Calculated properties

crystal & system & method & remark & log10 of the equilibrium fractional coverage by the intact molecule, ignoring reactions (250 °C) \\
\hline
amorphous HfO2 with 6.7 OH/nm² & HfCl4 adsorbed on a full inhibitor layer of ethanethiol (bound by EtSH + OH* → C2H5S* + H2O; 3.3 per nm²), less one molecule per cell,, at a gas pressure of 10 Pa, in a 1.19 nm² simulation cell & transition-state theory on HSE06-D3(BJ)//r2SCAN+rVV10 & not checked against measurements; one patch of a glass that a learned potential made; with estimated vibrations & 0.0 \\